Crystal	Space group	Method	Remark	Result
Ba2TiOS3	Immm	optB88-vdW	-	m_h* (harmonic average over directions) 0.594 mₑ
NaInGa2S4	I4/m, #87	DFT (PBEsol)	-	m_h* (harmonic average over directions) 1.613 mₑ; highest Γ-point phonon frequency of the simulation cell 374.1 cm⁻¹
TlHSe	Pm, #6	rev-vdW-DF2	-	m_h* (harmonic average over directions) 0.232 mₑ; Voigt–Reuss–Hill shear modulus 4.83 GPa; polycrystalline Young's modulus (Hill) 13.31 GPa; Poisson's ratio ν_H in the Hill approximation 0.379
ordered Cd0.2Zn0.8Te	P3m1, #156	DFT (PBEsol)	-	m_h* (harmonic average over directions) 0.288 mₑ; Voigt–Reuss–Hill shear modulus 20.82 GPa; polycrystalline Young's modulus (Hill) 54.51 GPa; elastic stiffness constant C11 76.19 GPa; elastic stiffness constant C12 35.29 GPa
AlPOTe3	P1, #1	DFT (PBEsol)	-	m_h* (harmonic average over directions) 0.648 mₑ; Voigt–Reuss–Hill shear modulus 11.42 GPa; polycrystalline Young's modulus (Hill) 28.48 GPa; highest Γ-point phonon frequency of the simulation cell 886.8 cm⁻¹; Poisson's ratio ν_H in the Hill approximation 0.246; polycrystalline longitudinal sound velocity 2.747 km s⁻¹
In3Al4As7	R3m, #160	r2SCAN+D3(BJ)-ATM	-	m_h* (harmonic average over directions) 0.200 mₑ
Mg6ZnO7	R-3m, #166	TASK	-	m_h* (harmonic average over directions) 1.716 mₑ
ordered In0.75Ga0.25Te0.25S0.75	Pm, #6	r2SCAN+D3(BJ)	-	m_h* (harmonic average over directions) 0.864 mₑ
Hf2CN4	P-3m1, #164	DFT (PBEsol)	-	m_h* (harmonic average over directions) 1.346 mₑ; Voigt–Reuss–Hill shear modulus 33.28 GPa; polycrystalline Young's modulus (Hill) 94.07 GPa; elastic stiffness constant C11 239.1 GPa; elastic stiffness constant C12 168.5 GPa
CaTaVO6	Cm, #8	DFT (PBEsol)	doubtful	m_h* (harmonic average over directions) 2.039 mₑ
ordered Cd0.2Zn0.8S0.6Te0.4	R3m, #160	vdW-DF-C09	-	m_h* (harmonic average over directions) 0.240 mₑ
Al2CO	I-42d	DFT (PBEsol)	-	m_h* (harmonic average over directions) 1.260 mₑ; Voigt–Reuss–Hill shear modulus 77.99 GPa; polycrystalline Young's modulus (Hill) 201.2 GPa; elastic stiffness constant C11 196.8 GPa; elastic stiffness constant C12 148.4 GPa
ordered IrPTe0.25S0.75	R3, #146	DFT (PBEsol)	-	m_h* (harmonic average over directions) 0.616 mₑ; Voigt–Reuss–Hill shear modulus 121.2 GPa; polycrystalline Young's modulus (Hill) 301.9 GPa; highest Γ-point phonon frequency of the simulation cell 452.4 cm⁻¹; ΔH_mix relative to IrPTe (P213) and IrPS (P213) 74.06 meV/atom; Poisson's ratio ν_H in the Hill approximation 0.246
Rb2BiIO6	Fm-3m, #225	DFT (r2SCAN)	doubtful: two programs disagree under PBEsol	m_h* (harmonic average over directions) 1.337 mₑ
LiZrRuBi	F-43m	SCAN+rVV10	-	m_h* (harmonic average over directions) 0.606 mₑ
Mg2CuAlSe4	I-42m, #121	DFT (PBEsol)	-	m_h* (harmonic average over directions) 0.597 mₑ; Voigt–Reuss–Hill shear modulus 19.60 GPa; polycrystalline Young's modulus (Hill) 52.85 GPa; elastic stiffness constant C11 72.90 GPa; elastic stiffness constant C12 50.15 GPa
YAg2GaS4	I-4, #82	r2SCAN+D3(BJ)-ATM	-	m_h* (harmonic average over directions) 1.980 mₑ
SrSnS2	Pmc21	DFT (LDA)	doubtful: the gap is so narrow that the bands may be inverted	m_h* (harmonic average over directions) 0.093 mₑ
Zn2ScIn3O8	R-3m	DFT (PBEsol)	-	m_h* (harmonic average over directions) 1.256 mₑ; Voigt–Reuss–Hill shear modulus 61.98 GPa; polycrystalline Young's modulus (Hill) 163.7 GPa; elastic stiffness constant C11 246.2 GPa; elastic stiffness constant C12 115.0 GPa
MgGa2GeN4	Pmm2, #25	DFT (r2SCAN)	doubtful	m_h* (harmonic average over directions) 1.241 mₑ
K2HfI6	R-3, #148	DFT (r2SCAN)	-	m_h* (harmonic average over directions) 0.601 mₑ
Sn7PbO12	P1, #1	DFT (LDA)	-	m_h* (harmonic average over directions) 1.187 mₑ
ordered Mg0.4Zn0.4Cd0.2O	Cm, #8	r2SCAN+D3(BJ)-ATM	-	m_h* (harmonic average over directions) 1.305 mₑ
RbSc2Cl7	Cmmm	DFT (r2SCAN)	doubtful	m_h* (harmonic average over directions) 2.158 mₑ
ordered Cd0.5Mg0.5S0.25Te0.75	P3m1, #156	vdW-DF3-opt1	-	m_h* (harmonic average over directions) 0.300 mₑ
Rb2PdF2Br2	Pmm2, #25	optB88-vdW	doubtful	m_h* (harmonic average over directions) 2.836 mₑ
Pb6SiO8	F-43m, #216	DFT (PBEsol)	-	m_h* (harmonic average over directions) 2.087 mₑ; Voigt–Reuss–Hill shear modulus 21.26 GPa; polycrystalline Young's modulus (Hill) 53.25 GPa; elastic stiffness constant C11 55.69 GPa; elastic stiffness constant C12 25.89 GPa; elastic stiffness constant C44 26.98 GPa
InAlPSb	P2221	DFT (r2SCAN)	-	m_h* (harmonic average over directions) 0.175 mₑ
ordered Al0.25Sc0.25In0.5N	P2/m, #10	DFT (r2SCAN)	-	m_h* (harmonic average over directions) 0.467 mₑ
Ba3Zn3AsP2H3	R3, #146	SG4	-	m_h* (harmonic average over directions) 1.488 mₑ
MgCd2ZnO4	Pm	DFT (LDA)	-	m_h* (harmonic average over directions) 0.425 mₑ
K2NaVO8	I-42m, #121	mTASK	doubtful	m_h* (harmonic average over directions) 4.776 mₑ